{"compound": "Y₂IrNi₃Ga₄ intermetallic", "space_group": "C222", "method": "PBEsol", "lattice constant a [Å]": 5.644, "lattice constant b [Å]": 5.659, "lattice constant c [Å]": 10.06}
{"compound": "BaPdGa intermetallic", "space_group": "P2₁3", "method": "r²SCAN", "lattice constant a [Å]": 6.892, "density [g/cm³]": 6.359, "mean distance to the nearest neighbour [Å]": 2.687, "shortest distance between two atoms [Å]": 2.481}
{"compound": "LaSnO", "space_group": "P4/nmm", "system": "N substituting for O, 1 in 8", "method": "r²SCAN", "lattice constant a [Å]": 4.103, "lattice constant c [Å]": 8.498, "mean distance from the doped site to its 4 nearest neighbours [Å]": 2.334, "change in volume per atom [%]": 1.657}
{"compound": "platinum sulfide PtS", "space_group": "P4₂/m", "system": "point defect Co_Pt (site 3 of 3), 6.25% Co", "method": "HSE06", "lattice constant a [Å]": 6.418, "lattice constant c [Å]": 6.589, "mean distance from the doped site to its 4 nearest neighbours [Å]": 2.304, "change in volume per atom [%]": -0.527}
{"compound": "iron cobalt germanide Fe₃Co₄Ge", "space_group": "P4/mmm", "method": "r²SCAN", "lattice constant a [Å]": 4.029, "lattice constant c [Å]": 5.699}
{"compound": "Zr₄RhCo intermetallic", "space_group": "I422", "system": "point defect Sc_Zr, 1 in 16", "method": "r²SCAN", "lattice constant a [Å]": 6.401, "lattice constant c [Å]": 5.624, "mean distance from the doped site to its 15 nearest neighbours [Å]": 3.214, "change in volume per atom [%]": 0.184}
{"compound": "stannite Cu₂ZnSiTe₄", "system": "point defect In_Si, 1 in 4", "method": "r²SCAN", "lattice constant a [Å]": 5.996, "lattice constant c [Å]": 12.04, "mean distance from the doped site to its 4 nearest neighbours [Å]": 2.771, "change in volume per atom [%]": 1.706}
{"compound": "scandium zirconium phosphide ScZr₂P", "space_group": "Cmcm", "method": "r²SCAN", "lattice constant a [Å]": 3.571, "lattice constant b [Å]": 10.60, "lattice constant c [Å]": 8.496}
{"compound": "HfSiC₂", "space_group": "P6₃mc", "system": "point defect Al_Si (site 1 of 2), 8.33% Al", "method": "r²SCAN", "lattice constant a [Å]": 3.312, "lattice constant c [Å]": 22.17, "mean distance from the doped site to its 4 nearest neighbours [Å]": 2.091, "change in volume per atom [%]": 0.705}
{"compound": "InB₃P₄", "space_group": "P-4m2", "system": "point defect Se_P (next to 4 B), 12.5% Se", "method": "r²SCAN", "lattice constant a [Å]": 3.419, "lattice constant c [Å]": 10.16, "mean distance from the doped site to its 4 nearest neighbours [Å]": 2.184, "change in volume per atom [%]": 2.497}
{"compound": "Ni2AgAl3", "space_group": "P3m1", "system": "Cu substituting for Ni (6-fold site), 1 in 8", "method": "r²SCAN", "lattice constant a [Å]": 2.782, "lattice constant c [Å]": 12.42, "mean distance from the doped site to its 6 nearest neighbours [Å]": 2.506, "change in volume per atom [%]": 0.647}
{"compound": "YbHg2", "space_group": "P6/mmm", "system": "La substituting for Yb, 1 in 12", "method": "r²SCAN", "lattice constant a [Å]": 4.914, "lattice constant c [Å]": 3.518, "mean distance from the doped site to its 14 nearest neighbours [Å]": 3.394, "change in volume per atom [%]": 0.921}
{"compound": "Au₂Zn₃Sn₂ intermetallic", "space_group": "P6₃/mmc", "system": "point defect Cd_Au (11-fold site), 1 in 12", "method": "r²SCAN", "lattice constant a [Å]": 4.509, "lattice constant c [Å]": 15.89, "mean distance from the doped site to its 11 nearest neighbours [Å]": 2.846, "change in volume per atom [%]": 0.916}
{"compound": "Mg2La3Ag", "space_group": "C2/m", "method": "r²SCAN", "lattice constant a [Å]": 5.568, "lattice constant b [Å]": 16.67, "lattice constant c [Å]": 3.896}
{"compound": "magnesium cadmium zinc sulfide Mg₃CdZn₂S₆", "space_group": "Cm", "method": "r²SCAN", "lattice constant a [Å]": 13.12, "lattice constant b [Å]": 3.953, "lattice constant c [Å]": 11.25}
{"compound": "Mg5RhCu4", "space_group": "P4/mmm", "method": "r²SCAN", "lattice constant a [Å]": 3.120, "lattice constant c [Å]": 15.53}